Computed values

1. In₃Ga₃P₂As₄ (P3m1, #156): PET-MAD-S 1.6 (machine-learned potential) bulk elastic modulus 62 GPa
2. Co₅B₂ (C2/c, #15): r²SCAN (remark: doubtful: the result may have an error that comes from the set-up or the analysis) lowest Γ-point phonon frequency excluding acoustic modes (imaginary reported as negative) -338.1 cm^-1